Simulation summary

At the transition-state theory on rev-vdW-DF2//r2SCAN+rVV10 (no better than guessing on published processes) level, the initial uptake of tetrakis(ethylmethylamido)hafnium after the inhibitor (dimethylamino)trimethylsilane (100 Pa; a full layer wherever it stays) on bare Cu(111) as against amorphous SiO2 with 4.1 × 10¹⁴ OH/cm² (under 10 Pa of precursor) (remark: this method missed its lab check on sticking probabilities; first steps on ideal surfaces, not a film's selectivity; one patch of a glass that a learned potential made; the slab has a lower form; this approach missed its lab check on selectivity; uptake on Cu(111) may be too high; uptake on SiO2 may be too high) shows an orders of magnitude by which uptake on Cu(111) is faster than on SiO2 at 150 °C of 29.4 and an orders of magnitude by which uptake on Cu(111) is faster than on SiO2 at 250 °C of 25.6.